Calculated properties

r2SCAN shifted to the HSE06 gap gives Ba2PuTcO6 (#225) a direct-transition absorption onset at α = 10 × 10⁴ cm⁻¹ of 3.20 eV, a direct absorption coefficient at 589 nm of 0.00 per μm and a photovoltaic efficiency limit of a 0.5 μm film from direct optical transitions of 7.1 %.

r2SCAN+rVV10 shifted to the HSE06 gap gives Cs2PbMgBr6 (#225) a direct-transition absorption onset at α = 10 × 10⁴ cm⁻¹ of 4.39 eV, a direct absorption coefficient at 589 nm of 0.00 per μm and a photovoltaic efficiency limit of a 0.5 μm film from direct optical transitions of 0.0 %.

r2SCAN+U shifted to the HSE06 gap gives Rb2LiUCl6 (#225) a direct-transition absorption onset at α = 10 × 10⁴ cm⁻¹ of 3.08 eV, a direct absorption coefficient at 589 nm of 0.00 per μm and a photovoltaic efficiency limit of a 0.5 μm film from direct optical transitions of 4.3 %.

r2SCAN+rVV10 shifted to the HSE06 gap gives α-nitrogen (N) a direct-transition absorption onset at α = 10 × 10⁴ cm⁻¹ of 10.76 eV, a direct absorption coefficient at 589 nm of 0.00 per μm and a photovoltaic efficiency limit of a 0.5 μm film from direct optical transitions of 0.0 %.

r2SCAN shifted to the HSE06 gap predicts that defect spinel Zn2Ti3O8 has a direct-transition absorption onset at α = 10 × 10⁴ cm⁻¹ of 5.06 eV, a direct absorption coefficient at 589 nm of 0.00 per μm and a photovoltaic efficiency limit of a 0.5 μm film from direct optical transitions of 0.0 %.

r2SCAN+rVV10 shifted to the HSE06 gap gives CsLi3Sr4Cl12 (Im-3) a direct-transition absorption onset at α = 10 × 10⁴ cm⁻¹ of 7.54 eV, a direct absorption coefficient at 589 nm of 0.00 per μm and a photovoltaic efficiency limit of a 0.5 μm film from direct optical transitions of 0.0 %.

r2SCAN+rVV10 shifted to the HSE06 gap gives AgCuBr4 (#15) a direct-transition absorption onset at α = 10 × 10⁴ cm⁻¹ of 1.10 eV and a photovoltaic efficiency limit of a 0.5 μm film from direct optical transitions of 28.4 %.

r2SCAN shifted to the HSE06 gap + SOC predicts that Rb4PbMg3F12 (#229) has a direct-transition absorption onset at α = 10 × 10⁴ cm⁻¹ of 6.13 eV, a direct absorption coefficient at 589 nm of 0.00 per μm and a photovoltaic efficiency limit of a 0.5 μm film from direct optical transitions of 0.0 %.

r2SCAN shifted to the HSE06 gap + SOC gives NaI (Fm-3m) a direct-transition absorption onset at α = 10 × 10⁴ cm⁻¹ of 5.67 eV, a direct absorption coefficient at 589 nm of 0.00 per μm and a photovoltaic efficiency limit of a 0.5 μm film from direct optical transitions of 0.0 %.

r2SCAN shifted to the HSE06 gap gives PuSb4O12 (#204) a direct-transition absorption onset at α = 10 × 10⁴ cm⁻¹ of 4.15 eV, a direct absorption coefficient at 589 nm of 0.00 per μm and a photovoltaic efficiency limit of a 0.5 μm film from direct optical transitions of 0.3 %.

r2SCAN+U shifted to the HSE06 gap predicts that InVF6 (Fm-3m) has a direct-transition absorption onset at α = 10 × 10⁴ cm⁻¹ of 7.50 eV, a direct absorption coefficient at 589 nm of 0.00 per μm and a photovoltaic efficiency limit of a 0.5 μm film from direct optical transitions of 0.1 %.

r2SCAN shifted to the HSE06 gap gives Sr2InNbO6 (Fm-3m) a direct-transition absorption onset at α = 10 × 10⁴ cm⁻¹ of 5.57 eV, a direct absorption coefficient at 589 nm of 0.00 per μm and a photovoltaic efficiency limit of a 0.5 μm film from direct optical transitions of 0.0 %.